Os (P6<sub>3</sub>/mmc), free-standing 1.5 nm diameter [0001] nanowire, 54 atoms per unit cell, T = 300 K, transport along the wire axis by RPBE on rescaled r2SCAN geometries (remark: not checked against measurements; functionals differ widely on its moments; the k-mesh may miscount a channel) → ballistic conductance (Fermi level shifted by -0.2 eV) 25.4 G₀, ballistic conductance (Fermi level shifted by -0.1 eV) 22.2 G₀, ballistic conductance (Fermi level shifted by +0.1 eV) 23.8 G₀, ballistic conductance (Fermi level shifted by +0.2 eV) 25.1 G₀
pair of neutral Ca and Re atoms in vacuum, ΔE = E<sub>pair</sub> − ΣE_atom, lowest electronic state identified by scalar-relativistic PBE0 (remark: not checked against measurements; lacks spin-orbit coupling, which matters here) → interaction energy (1 Å apart) 139.3 eV, interaction energy (1.1 Å apart) 87.79 eV, interaction energy (1.2 Å apart) 56.05 eV, interaction energy (1.3 Å apart) 35.49 eV, interaction energy (1.4 Å apart) 22.11 eV, interaction energy (1.5 Å apart) 13.64 eV
bare (111) face of copper, reaction MoO2Cl2 → MoO2Cl* + Cl* at a full inhibitor layer of ethanol (bound by EtOH → C2H5O* + ½ H2; 4.7 per nm²), A = 1.48 nm², P = 10 Pa by transition-state theory on rev-vdW-DF2//r2SCAN+rVV10 (remark: not checked against measurements; the product can fall back, so it assumes a further step that takes 1 s; with estimated vibrations) → log10 of the net rate per site in s⁻¹, ignoring competing reactions (250 °C) 1.6, log10 of the net rate per site in s⁻¹, ignoring competing reactions (400 °C) -1.5, log10 of the net rate per site in s⁻¹, ignoring competing reactions (550 °C) -3.6
F on O's site in amorphous In-Ga oxide (In:Ga = 1:5), charge +1, as a fluoride ion, with F bonded to Ga at 1.90 Å, Ga at 2.11 Å, In at 2.27 Å by r2SCAN (remark: a learned potential made the glass) → highest harmonic wavenumber of the defect's atoms, with the host held 443 cm-1, Bader charge of that F -0.78 e
Si(001)-2×1 with all other surface sites capped by H, band of the Si-H stretch of SiH bonded to B and two Si (one mode per cell) at the reacting site after the step BH3(g) → BH2* + H* (at the two atoms of one dimer (bare Si and bare Ge)), simulation cell of 2.4 nm² by rev-vdW-DF2 (remark: the product may have lower forms) → mean length of the stretching bonds 1.513 Å
the Hf adatom on Al-terminated D022 Al3Hf(112), top atoms shifted to the lowest form found in the cut's own cell by r2SCAN + transition-state theory with r2SCAN vibrations (remark: this method missed its lab check on pure metals' adatoms; its lowest form is Hf on Al's site plus Al adatom; a lower path may exist; no saddle was resolved above the path's highest minimum; the saddle point is unconfirmed; uses lower magnetic states in which it wasn't relaxed) → log10 of the defect's own diffusion coefficient in cm²/s at 300 °C (across [11-1]) -16.3, log10 of the surface mass-transport diffusivity δD in cm³/s at 100 °C (across [11-1], stoichiometric crystal) -52.9, log10 of the surface mass-transport diffusivity δD in cm³/s at 300 °C (across [11-1], stoichiometric crystal) -37.8, log10 of the surface mass-transport diffusivity δD in cm³/s at 400 °C (across [11-1], stoichiometric crystal) -33.6
Co in fcc Rh at the Σ = 11 symmetric tilt boundary, GB plane (113), rotation axis [1-10], one impurity atom per 0.84 nm² by r2SCAN (remark: not checked against measurements) → free-surface segregation energy from a substitutional site in bulk Rh (negative if bound) (solute left where the cleavage finds it) -0.22 eV
In-Ga-Zn oxide (amorphous, 1:3:2 metal atomic ratio), O atom (bonded to 1 In, 1 Ga and 1 Zn; 2.78 Å from the defect) at an O vacancy (charge 0; the missing O was bonded to 1 Ga and 3 Zn; nearest metals Zn at 1.4 Å, Ga at 1.6 Å, Zn at 2.0 Å, Zn at 2.0 Å and Ga at 3.1 Å) by LAK on r2SCAN geometries (remark: such values missed their lab check; a learned potential made the glass) → quadrupole coupling C_Q of ¹⁷O 3.81 MHz
pair of neutral He and Tc atoms in vacuum, ΔE = E<sub>pair</sub> − ΣE_atom, lowest electronic state identified by scalar-relativistic ωB97M-V (remark: not checked against measurements) → interaction energy (1.3 Å apart) 4.356 eV, interaction energy (1.4 Å apart) 2.939 eV, interaction energy (1.5 Å apart) 2.134 eV, interaction energy (1.6 Å apart) 1.705 eV, interaction energy (1.8 Å apart) 1.103 eV, interaction energy (2 Å apart) 0.692 eV
one Mg atom on free-standing monolayer 1H-TaS2 with one S vacancy in the upper face by r2SCAN+rVV10 on rev-vdW-DF2 geometries (remark: this method missed its lab check; noisy, as this method makes the sheet falsely magnetic) → binding energy (at its deepest site, against the free atom, positive if bound) 2.22 eV, energy relative to the free atom (at the transition state for passing through) 0.41 eV, energy relative to an adatom on the pristine sheet (at its deepest site) 0.45 eV, energy relative to an adatom on the pristine sheet (at the transition state for passing through) 3.08 eV
Ru (P6<sub>3</sub>/mmc), vacancy-mediated Ni diffusion, on the Ru sublattice, in a pair with one Ru vacancy by r2SCAN → Bader charge of Ni (at the transition state) -0.02 e, magnetic moment of Ni (at the transition state) 0.2 μB, relaxation volume (at the transition state) -4.4 Å³, shortest Ni-Ru distance (at the transition state) 2.43 Å
amorphous oxide of In and Zn in the atomic ratio 1:3, Zn atom (bonded to 5 O; to 4 O without the defect; 3.34 Å from the defect) at an O vacancy (charge +2; the missing O was bonded to 2 In and 2 Zn; nearest metals In at 2.1 Å, Zn at 2.6 Å, Zn at 2.6 Å, In at 2.7 Å and Zn at 3.2 Å) by r2SCAN (remark: not checked against measurements; a learned potential made the glass; includes a lasting rearrangement of the glass; without the cell's charged background, about 0.2 eV higher per unit of positive charge; with the core hole its sign may differ) → initial-state Zn 1s binding-energy shift (relative to its element's mean in the defect-free film) 0.44 eV, initial-state Zn 1s binding-energy shift (relative to the same atom without the defect) -0.15 eV
the reaction H2O* + I* → HI* + OH* on Al/Rh-terminated RhAl(110) by rev-vdW-DF2 (remark: this method missed its lab check) → activation barrier from the separately adsorbed reactants 1.29 eV
(11-20)-cut slab of B4 (wurtzite, P63mc) GaN with 10 cationic layers and vacuum on both sides, HCl coverage of 1 per 29 Å² on each side by r2SCAN+rVV10 (remark: not checked against measurements; sensitive to the arrangement of H) → magnitude of the difference between its faces' vacuum levels 0.00 eV, change in ionisation energy from the bare film (from the bulk band edge, mean of both faces) 1.11 eV
the gas-phase reaction La(NEt2)3 + H2O → La(NEt2)2(OH) + HNEt2 by ωB97M-V//PBE0-D3(BJ) (remark: not checked against measurements) → reaction enthalpy at 298 K -72.4 kJ/mol, Gibbs energy of reaction at 298 K and 1 bar -87 kJ/mol, Gibbs energy of reaction at 500 K and 1 bar -99 kJ/mol, Gibbs energy of reaction at 700 K and 1 bar -112 kJ/mol
polar orthorhombic (Pca21) HfO2 with Al on 12.5% of the cation sites and compensating vacancies on 3.12% of the O sites, with the dopants filling adjacent cation planes in turn, normal to the polar phase's a axis, stress-free, Hf28Al4O62 cell by LDA (remark: not checked against measurements) → mean optical permittivity 4.88
V_O near the a-Al<sub>2</sub>O<sub>3</sub>/bixbyite-In<sub>2</sub>O<sub>3</sub>(001) interface, z = 5.2 Å into amorphous Al<sub>2</sub>O<sub>3</sub>, with z = 0 at interface 1 by TASK (remark: one site in one model; the defect moves or rebonds away from this site; a nearby site is lower; a lower state of another sort isn't counted; a lower structure may be missing; the same calculation in HSE06 missed its lab check) → transition level above valence band of bixbyite In2O3 (+2/+1) 1.60 eV
non-crystalline InGaZnO<sub>4</sub>, Ga atom (bonded to 4 O at 1.83 to 1.93 Å) (the higher in coupling of 2 such), defect-free, melt-quenched sample 3 by LAK on r2SCAN geometries (remark: such values missed their lab check; a learned potential made the glass) → quadrupole coupling C_Q of ⁷¹Ga 16.5 MHz
surface reaction BOC(CF<sub>3</sub>)(CHC(CF<sub>3</sub>)(O))(ads) → hfac(ads) + B(ads) on Ir(211), hfac: hexafluoroacetylacetonate by harmonic transition-state theory on RPBE//rev-vdW-DF2 → log10 of the forward rate constant in s⁻¹ (200 °C) 2.4, log10 of the forward rate constant in s⁻¹ (300 °C) 4.3, log10 of the forward rate constant in s⁻¹ (400 °C) 5.6, log10 of the backward rate constant in s⁻¹ (300 °C, per site at unit coverages) 3.0
adsorbate-free Ge(100) with buckled Ge-Ge dimers in a p(2×2) arrangement, Br atom (bonded to Ge of the surface) of reacted HBr (split into Br (on Ge) and H (on Ge)), surface concentration Γ = 0.78 nm⁻² by r2SCAN ΔSCF on r2SCAN+rVV10 geometries (remark: its lab check passed, but had no case like this; other products may be lower) → core-level Br 3d5/2 binding energy (from the vacuum level of the adsorbate-free surface, calibrated to one measured line) 73.42 eV
interstitial Mg impurity in carbon-doped silicon oxide (SiCOH) with 2 CH3 per 3 Si, midgap Fermi level by DD-PBE0 on r2SCAN geometries (remark: not checked against measurements; the glass is a bond-switching model) → most stable charge state 2 e
vapor-phase conversion of HfF<sub>4</sub> and AlH<sub>3</sub> into HfHF<sub>3</sub> and AlH<sub>2</sub>F by exchange of ligands by collision-limit rate theory on PW6B95-D3(BJ)//ωB97X-D3(BJ) (remark: not checked against measurements; no saddle was found, and the real rate may be far lower; the pair may be trapped as a complex) → log10 of an upper bound on the rate constant in cm³ molecule⁻¹ s⁻¹ (100 °C, high-pressure limit) -11.9, log10 of an upper bound on the rate constant in cm³ molecule⁻¹ s⁻¹ (200 °C, high-pressure limit) -11.0, log10 of an upper bound on the rate constant in cm³ molecule⁻¹ s⁻¹ (300 °C, high-pressure limit) -10.5, log10 of an upper bound on the rate constant in cm³ molecule⁻¹ s⁻¹ (400 °C, high-pressure limit) -10.2
amorphous Ga-Zn oxide (Ga:Zn = 5:1), Ga atom (bonded to 5 O at 1.83 to 2.18 Å), defect-free, quenched sample 1 by HSE06 on r2SCAN geometries (remark: such values missed their lab check; a learned potential made the glass) → quadrupole coupling C_Q of ⁷¹Ga 23.9 MHz
CaNiN (P4<sub>2</sub>/mmc), orientation-averaged, single crystal, diffuse surface scattering (p = 0) by RPBE + a Boltzmann size-effect model (remark: not checked against measurements; its bulk resistivity comes from a calculation that missed its lab check) → thin-film resistivity at 295 K (5 nm thick) 216 μΩ cm, thin-film resistivity at 295 K (10 nm thick) 136 μΩ cm, thin-film resistivity at 295 K (20 nm thick) 91.6 μΩ cm, thin-film resistivity at 295 K (50 nm thick) 62.2 μΩ cm
Ru<sub>3</sub>Al<sub>2</sub>B<sub>2</sub> (Cmmm), r2SCAN-relaxed structure, c < a < b by PBEsol → ballistic conductance per area (across the (001) plane) 0.583 ×10¹⁵ S/m², ballistic conductance per area (across the (100) plane) 0.569 ×10¹⁵ S/m², ballistic conductance per area (across the (010) plane) 0.377 ×10¹⁵ S/m², ballistic conductance per area (across the (110) plane) 0.562 ×10¹⁵ S/m², ballistic conductance per area (across the (101) plane) 0.560 ×10¹⁵ S/m², ballistic conductance per area (across the (011) plane) 0.581 ×10¹⁵ S/m²
MoHF⁺ + F + 2e⁻ channel in electron ionization of gaseous MoHF<sub>2</sub> by PBE0-D3(BJ)//ωB97X-D3(BJ) (remark: not checked against measurements) → thermochemical threshold energy at 0 K 13.81 eV
Nb,N-codoped t-Hf<sub>0.5</sub>Zr<sub>0.5</sub>O<sub>2</sub> (P42/nmc) with 12.5% Nb on the cation sublattice and 6.25% N on the anion sublattice, relaxed lattice parameters and positions (zero stress), one Hf<sub>14</sub>Zr<sub>14</sub>Nb<sub>4</sub>O<sub>60</sub>N<sub>4</sub> SQS, no configurational averaging by r2SCAN (remark: not checked against measurements; the tetragonal cell is distorted, and is tetragonal only on average) → mean optical permittivity 5.24
gaseous 4-FC6H4NH2, name: 4-fluoroaniline by B2GP-PLYP-D3(BJ)//ωB97X-D3(BJ) → vertical ionization energy 8.05 eV, adiabatic ionization energy 7.68 eV
In-Ga-Zn oxide (amorphous, 1:1:2 metal atomic ratio), Zn atom (neighbours O at 1.98, 1.98 and 2.02 Å; H at 1.61 Å; nearest metal Zn at 2.94 Å; 1.61 Å from the defect) at an O vacancy holding one H (charge -1; as H on metal; the missing O was bonded to 1 In, 1 Ga and 2 Zn; nearest metals Zn at 2.1 Å, In at 2.3 Å, Zn at 2.3 Å, Ga at 2.5 Å and Ga at 3.4 Å) by HSE06 ΔSCF on r2SCAN geometries (remark: not checked against measurements; a learned potential made the glass; metals trap two of the electrons, and in HSE06 such forms are almost never as stable as charge +1; includes a lasting rearrangement of the glass; without the cell's charged background, about 0.2 eV higher per unit of positive charge) → core-level Zn 2p binding-energy shift (relative to its element's mean in the defect-free film) 0.45 eV
gas-phase dissociative electron attachment e⁻ + SiCl(NHMe) → Si(NHMe)⁻ + Cl by ωB97M-V//ωB97X-D3(BJ) (remark: not checked against measurements; a ground state's spin is unsure) → thermochemical threshold energy at 0 K 4.66 eV
gas-phase reaction YCp2(NCO) → YCp2 + NCO by CCSD(T)//PBE0-D3(BJ) (remark: not checked against measurements; the program warned about an electronic state) → bond dissociation enthalpy at 298 K 533.7 kJ/mol
amorphous Al2O3 with 7.2 OH per nm², carrying the product of O-H* + RuO4 → O-RuO3(OH)*, H2 adsorbed, supercell area of 1.11 nm² by transition-state theory on r2SCAN+rVV10 (remark: not checked against measurements; one patch of a glass that a learned potential made; the slab has a lower form) → Arrhenius activation energy of molecular desorption (250 °C) 0.01 eV, log10 of the prefactor of molecular desorption in s⁻¹ (250 °C) 13.0, log10 of the rate constant of molecular desorption in s⁻¹ (150 °C) 12.8, log10 of the rate constant of molecular desorption in s⁻¹ (250 °C) 12.9, log10 of the rate constant of molecular desorption in s⁻¹ (350 °C) 12.9, log10 of the rate constant of molecular desorption in s⁻¹ (450 °C) 12.9